DFT results

wurtzite AlN with Sc on 41.7% of the cation sites, (0001) film at +1% biaxial strain, one quasi-random Al28Sc20N48 cell, uniform polarization reversal through the layered hexagonal structure; DFT-LDA (remark: not checked against measurements); energy barrier to polarisation reversal, ΔEb 52.7 meV per formula unit; energy of the switched state relative to the initial state, with the dopant sites unchanged -2.0 meV per formula unit
polar orthorhombic (Pca21) ZrO2 with Gd on 3.12% of the cation sites and Ta on 3.12% of the cation sites, stress-free, one quasi-random Zr30GdTaO64 cell, lowest unconstrained path found for polarization reversal in 32 formula units; HSE06 on r2SCAN+rVV10 geometries (remark: not checked against measurements); energy barrier to polarisation reversal, ΔEb 32.8 meV per formula unit
wurtzite GaN with La on 8.33% of the cation sites, (0001) film at -3% biaxial strain, one quasi-random Ga44La4N48 cell, uniform polarization reversal through the layered hexagonal structure; r²SCAN (remark: not checked against measurements); energy barrier to polarisation reversal, ΔEb 531.0 meV per formula unit; energy of the switched state relative to the initial state, with the dopant sites unchanged 0.5 meV per formula unit; Ps along c (ΔP/2) 138.7 μC/cm2
wurtzite AlN, stress-free, lowest unconstrained path found for polarization reversal in 48 formula units; DFT-LDA (remark: not checked against measurements); energy barrier to polarisation reversal, ΔEb 96.0 meV per formula unit
wurtzite Al0.75Sc0.25N doped with 4.17% Y on the cation sites, stress-free, one quasi-random Al34Sc12Y2N48 cell, uniform polarization reversal through the layered hexagonal structure; r²SCAN (remark: not checked against measurements); energy barrier to polarisation reversal, ΔEb 140.7 meV per formula unit; energy of the switched state relative to the initial state, with the dopant sites unchanged 7.3 meV per formula unit
Mg-Ti co-doped wurtzite AlN with 25% Mg and 25% Ti on the cation sites, stress-free, one quasi-random Al24Mg12Ti12N48 cell, uniform polarization reversal through the layered hexagonal structure; DFT-LDA (remark: not checked against measurements; probably an upper bound); energy barrier to polarisation reversal, ΔEb 20.1 meV per formula unit
polar orthorhombic (Pca21) ZrO2 with Y on 12.5% of the cation sites and compensating vacancies on 3.12% of the O sites, with the dopants filling adjacent cation planes in turn, normal to the polar phase's a axis, stress-free, Zr28Y4O62 cell, uniform polarization reversal with oxygen crossing the cation planes, through Pbcm; r²SCAN (remark: not checked against measurements; the polar phase is strongly distorted; includes an atom's hop to another site); energy barrier to polarisation reversal, ΔEb 154.7 meV per formula unit; energy of the switched state relative to the initial state, with the dopant sites unchanged 13.2 meV per formula unit; Ps along c (ΔP/2) 68.6 μC/cm2
polar orthorhombic (Pca21) Hf0.5Zr0.5O2 with La on 12.5% of the cation sites and F on 6.25% of the anion sites, stress-free, one quasi-random Hf14Zr14La4O60F4 cell, uniform polarization reversal through the tetragonal structure; GGA-PBEsol (remark: not checked against measurements; the tetragonal structure is distorted); energy barrier to polarisation reversal, ΔEb 43.8 meV per formula unit; energy of the switched state relative to the initial state, with the dopant sites unchanged 29.4 meV per formula unit; Ps along c (ΔP/2) 41.1 μC/cm2
polar o-Hf0.5Zr0.5O2 with 3.12% of the cations replaced by Ca and 1.56% of the O sites left vacant as compensation, (111) film at +3% biaxial strain, one quasi-random Zr16Hf15CaO63 cell, uniform polarization reversal with the polar and spacer layers swapping roles; r²SCAN (remark: not checked against measurements); energy barrier to polarisation reversal, ΔEb 34.3 meV per formula unit; energy of the switched state relative to the initial state, with the dopant sites unchanged 6.1 meV per formula unit; Ps along c (ΔP/2) 37.8 μC/cm2
wurtzite AlN with Zn on 12.5% of the cation sites and Zr on 12.5% of the cation sites, stress-free, one quasi-random Al36Zn6Zr6N48 cell, uniform polarization reversal through the layered hexagonal structure; r2SCAN+rVV10 (remark: not checked against measurements); energy barrier to polarisation reversal, ΔEb 170.4 meV per formula unit; energy of the switched state relative to the initial state, with the dopant sites unchanged -8.1 meV per formula unit; Ps along c (ΔP/2) 120.6 μC/cm2
Pca2₁ ZrO2 with 6.25% Ge on the cation sites, (001) film at -2% biaxial strain, one quasi-random Zr30Ge2O64 cell, uniform polarization reversal with the polar and spacer layers swapping roles; r²SCAN (remark: not checked against measurements); energy barrier to polarisation reversal, ΔEb 20.7 meV per formula unit; energy of the switched state relative to the initial state, with the dopant sites unchanged 0.0 meV per formula unit; Ps along c (ΔP/2) 48.8 μC/cm2
polar orthorhombic (Pca21) Hf0.5Zr0.5O2 with La on 12.5% of the cation sites and Ta on 12.5% of the cation sites, stress-free, one quasi-random Hf12Zr12La4Ta4O64 cell, uniform polarization reversal through the tetragonal structure; DFT-LDA (remark: not checked against measurements; the polar phase is strongly distorted); energy barrier to polarisation reversal, ΔEb 19.2 meV per formula unit; energy of the switched state relative to the initial state, with the dopant sites unchanged -10.6 meV per formula unit; Ps along c (ΔP/2) 46.7 μC/cm2